DFT results

clean RuAl(110) slab, C atom (bonded to O and Mo, and to 2 Ru and Al of the surface; one of 2 alike) of intact adsorbed Mo(CO)6, adsorption density 1.00 nm⁻²; r2SCAN+rVV10 (remark: at best metastable, as a reacted form is lower); d_C-O: 1.23 Å; d_C-Mo: 2.17 Å; shortest C–Ru_surf bond distance: 2.17 Å; distance from C to the farthest surface Ru atom bonded to it: 2.39 Å; distance from adsorbate C to the bonded surface Al atom: 2.26 Å; height along the surface normal, measured from the adsorbate-free slab's topmost heavy atom: 1.7 Å